Calculated properties

We ran LDA on Ga2PAs in P21/m and found that its hole mass (harmonic mean over directions) is 0.141 m_e.